At the PBEsol+SOC level, TmPd2Si2 (I4/mmm) shows a net magnetic moment of 0.2 μB per atom.

At the GGA-PBEsol level, Fe$_3$RuZn$_{12}$ (Amm2, no. 38) (remark: not the ground state) shows a density of states within about 0.4 eV of the Fermi level of 0.471 states/eV per atom, a spin polarisation near the Fermi level of -34.36 %, a largest spin moment on one atom of 1.898 μB and an energy of mixing from RuZn3 and FeZn3 in the I4/mmm structure of -5.458 meV/atom.

According to HSE, TiSnGe2O8 (Immm, no. 71) has a density of 5.946 g/cm³, a mean distance to the nearest neighbour of 1.913 Å, a lattice constant a of 5.930 Å, a lattice constant b of 6.402 Å, a lattice constant c of 6.471 Å and a mean distance from Sn to its 6 nearest neighbours of 2.034 Å.

According to r²SCAN, Mg4Bi3 (I-43d) has a density of states within about 0.4 eV of the Fermi level of 0.484 states/eV per atom.

According to r²SCAN, the point defect Li$_{Cu}$ (site 3 of 8) in PdCu$_{19}$ (P4/mmm, no. 123) (doped with 5.26% lithium) (remark: doubtful: the k-mesh, or the interpolation on it, may be too coarse) has a lattice constant a of 3.616 Å and a lattice constant c of 17.84 Å.

According to GGA-PBEsol, the point defect Cr$_{Zn}$ (site 1 of 2) in 4H-zinc(II) sulfide (substitution level 1/16) has a substitution energy of 1.7 eV.

According to r²SCAN+D3(BJ), the point defect Se$_{Te}$ (6-fold site) in rhombohedral bismuth(III) telluride (R$\bar{3}$m, no. 166) (substitution level 1/21) has a substitution energy of -0.3 eV.

According to HSE, Al substituting for Ga in SrIn6Ga2 (P4/mmm) (1 in 8) has a density of states within about 0.4 eV of the Fermi level of 0.387 states/eV per atom.

According to r²SCAN, Ta4TiRu7 (P3m1) has a density of states within about 0.4 eV of the Fermi level of 1.049 states/eV per atom.

According to r²SCAN, the point defect Bi$_{Au}$ in L12 Au$_3$Cu (substitution level 1/24) has a substitution energy of 1.1 eV.

At the r²SCAN0 level, Hf$_3$Zr$_2$S$_6$Se$_4$ (P3m1, no. 156) shows a calculated widest gap near the Fermi level of 1.818 eV and a calculated gap between filled and empty levels of 1.818 eV.

According to GGA-PBEsol, the point defect Bi$_{In}^{0}$ in MgIn$_2$Bi (P4/mmm, no. 123) (32-atom host supercell, chemical potentials taken from the elemental phases) (remark: doubtful) has a formation energy of 0.0 eV.